Simulation summary

Crystal	Space group	Case	Method	Remark	Overall reaction energy per removed atom [eV]
SnF$_4$ (bulk)	I4/mmm	etch reaction SnF4(s) + 2 NH3(g) → SnF2(NH2)2(g) + 2 HF(g)	rev-vdW-DF2//r2SCAN+rVV10	only r2SCAN+rVV10 has a lab check's verdict	2.16
MnCl$_2$ (bulk)	R-3m	etch reaction MnCl2(s) + CH3SH(g) → MnCl(SCH3)(g) + HCl(g)	HSE06-D3(BJ)//r2SCAN+rVV10	only r2SCAN+rVV10 has a lab check's verdict	3.13
β-ZrF$_4$(100) with one ZrF$_4$ adunit	-	reaction Zr* + 4 F* + 4 Htfac(g) → Zr(tfac)4(g) + 4 HF(g) (tfac = trifluoroacetylacetonate) at the added Zr atom (originally bonded to 6 F), 1.54 nm² cell	rev-vdW-DF2//r2SCAN+rVV10	r2SCAN+rVV10 missed its lab check on which materials etch	1.47
LaCl3(10-10)	-	reaction La* + 3 Cl* + 3 Hdmae(g) → La vacancy + La(dmae)3(g) + 3 HCl(g) (dmae = 2-dimethylaminoethoxide) at a top La atom (originally bonded to 8 Cl), 1.96 nm² cell	HSE06-D3(BJ)//r2SCAN+rVV10	r2SCAN+rVV10 missed its lab check on which materials etch	5.65
fluorinated monoclinic ZrO2(-111), with 18.0 F per nm²	-	reaction Zr* + 4 F* + 2 HCl(g) → Zr vacancy + ZrF2Cl2(g) + 2 HF(g) at a top Zr atom (originally bonded to 6 F; already out on the surface, 6.4 Å from its lattice site), in a rebuilt form of the surface, 1.33 nm² cell	r2SCAN+rVV10	this method missed its lab check on which materials etch; the surface has many rebuilt forms, and lower ones may exist; the surface is metastable, as it has a lower form	2.92
sixfold-coordinated site on GaF$_3$(01$\bar{1}$2)	-	reaction Ga* + 3 F* + 2 H(Me2amd)(g) → Ga vacancy + GaF(Me2amd)2(g) + 2 HF(g) (Me2amd = N,N'-dimethylacetamidinate) at a top Ga atom (originally bonded to 6 F), 2.01 nm² cell	RPBE//r2SCAN+rVV10	r2SCAN+rVV10 missed its lab check on which materials etch	2.03
PbF$_2$ (bulk)	Fm-3m	etch reaction PbF2(s) + H(Me2amd)(g) → PbF(Me2amd)(g) + HF(g) (Me2amd = N,N'-dimethylacetamidinate)	rev-vdW-DF2//r2SCAN+rVV10	only r2SCAN+rVV10 has a lab check's verdict	2.39
InF$_3$ (bulk)	R-3c	etch reaction InF3(s) + CH3CN(g) → InF3(CH3CN)(g)	rev-vdW-DF2//r2SCAN+rVV10	only r2SCAN+rVV10 has a lab check's verdict	1.90
fluorinated α-Al$_2$O$_3$(0001), θ(F) = 15.3 nm⁻²	-	reaction Al* + 3 F* + CH3SH(g) → Al vacancy + AlF2(SCH3)(g) + HF(g) at a top Al atom (originally bonded to 3 O and 3 F), 1.37 nm² cell	rev-vdW-DF2//r2SCAN+rVV10	r2SCAN+rVV10 missed its lab check on which materials etch	4.71
ScF$_3$ (bulk)	Pm-3m	etch reaction ScF3(s) + THF(g) → ScF3(THF)(g)	rev-vdW-DF2//r2SCAN+rVV10	only r2SCAN+rVV10 has a lab check's verdict	1.85
a-HfF$_4$	-	reaction Hf* + 4 F* + 4 SiH4(g) → Hf vacancy + HfH4(g) + 4 SiH3F(g) at a top Hf atom (originally bonded to 6 F), 1.39 nm² cell	ωB97M-V//r2SCAN+rVV10	r2SCAN+rVV10 missed its lab check on which materials etch; one site of one small amorphous model	7.65
(110) MgF$_2$ surface	-	reaction Mg* + 2 F* + NMe3(g) → Mg vacancy + MgF2(NMe3)(g) at a top Mg atom (originally bonded to 5 F), 1.58 nm² cell	rev-vdW-DF2//r2SCAN+rVV10	not checked against measurements	4.19
($\bar{1}$11) HfF$_4$ surface	-	reaction Hf* + 4 F* + 2 Ga(NMe2)3(g) → Hf vacancy + HfF2(NMe2)2(g) + 2 GaF(NMe2)2(g) at a top Hf atom (originally bonded to 6 F), 1.78 nm² cell	ωB97M-V//r2SCAN+rVV10	r2SCAN+rVV10 missed its lab check on which materials etch	3.80
six-coordinate site of α-AlF$_3$(01$\bar{1}$2)	-	reaction Al* + 3 F* + NH3(g) → Al vacancy + AlF2(NH2)(g) + HF(g) at a top Al atom (originally bonded to 6 F), 1.92 nm² cell	rev-vdW-DF2//r2SCAN+rVV10	r2SCAN+rVV10 missed its lab check on which materials etch	5.64
(001) CuCl$_2$ surface	-	reaction Cu* + 2 Cl* + dmpe(g) → Cu vacancy + CuCl2(dmpe)(g) (dmpe = 1,2-bis(dimethylphosphino)ethane) at a top Cu atom (originally bonded to 4 Cl), 1.67 nm² cell	rev-vdW-DF2//r2SCAN+rVV10	not checked against measurements; a lower magnetic state may exist; its electronic state is in doubt	0.78
CdF2(111)	-	reaction Cd* + 2 F* + 2 Ga(NMe2)3(g) → Cd vacancy + Cd(NMe2)2(g) + 2 GaF(NMe2)2(g) at a top Cd atom (originally bonded to 7 F), 1.50 nm² cell	ωB97M-V//r2SCAN+rVV10	r2SCAN+rVV10 missed its lab check on which materials etch	4.69
(101) ZnF$_2$ surface	-	reaction Zn* + 2 F* + HCl(g) → Zn vacancy + ZnFCl(g) + HF(g) at a top Zn atom (originally bonded to 5 F), 1.32 nm² cell	HSE06-D3(BJ)//r2SCAN+rVV10	r2SCAN+rVV10 missed its lab check on which materials etch	2.75
(111) SrF$_2$ surface	-	reaction Sr* + 2 F* + HBr(g) → Sr vacancy + SrFBr(g) + HF(g) at a top Sr atom (originally bonded to 7 F), 1.29 nm² cell	ωB97M-V//r2SCAN+rVV10	r2SCAN+rVV10 missed its lab check on which materials etch	6.38
Ni(111) with an adatom	-	reaction Ni* + CO(g) → Ni(CO)(g) at the added Ni atom (originally bonded to 3 Ni), 1.30 nm² cell	rev-vdW-DF2//r2SCAN+rVV10	not checked against measurements	1.10
BaF$_2$ (bulk)	Fm-3m	etch reaction BaF2(s) + C2H6(g) → BaF(C2H5)(g) + HF(g)	r2SCAN+rVV10	-	6.97
Y$_2$O$_3$ (bulk)	Ia-3	etch reaction 1/2 Y2O3(s) + 3 Htfac(g) → Y(tfac)3(g) + 1.5 H2O(g) (tfac = trifluoroacetylacetonate)	RPBE//r2SCAN+rVV10	only r2SCAN+rVV10 has a lab check's verdict	-0.81
(110) CuCl surface	-	reaction Cu* + Cl* + Htfac(g) → Cu vacancy + Cu(tfac)(g) + HCl(g) (tfac = trifluoroacetylacetonate) at a top Cu atom (originally bonded to 3 Cl), 1.60 nm² cell	RPBE//r2SCAN+rVV10	r2SCAN+rVV10 missed its lab check on which materials etch; the whole slab distorted, so it may not be the real surface	1.87
CoCl2(10-14) with one added CoCl2 unit	-	reaction Co* + 2 Cl* + 2 CO(g) → CoCl2(CO)2(g) at the added Co atom (originally bonded to 4 Cl), 1.49 nm² cell	HSE06-D3(BJ)//r2SCAN+rVV10	not checked against measurements; another spin state is close in energy	0.24
a-HfOF$_2$	-	reaction Hf* + 4 F* + 4 Sn(acac)2(g) → Hf vacancy + Hf(acac)4(g) + 4 SnF(acac)(g) at a top Hf atom (originally bonded to 6 F), 1.39 nm² cell	RPBE//r2SCAN+rVV10	r2SCAN+rVV10 missed its lab check on which materials etch; one site of one small amorphous model	0.39
YF$_3$(010) with a single extra YF$_3$ formula unit	-	reaction Y* + 3 F* + 2 CH4(g) → YF(CH3)2(g) + 2 HF(g) at the added Y atom (originally bonded to 6 F), 1.66 nm² cell	HSE06-D3(BJ)//r2SCAN+rVV10	r2SCAN+rVV10 missed its lab check on which materials etch	8.60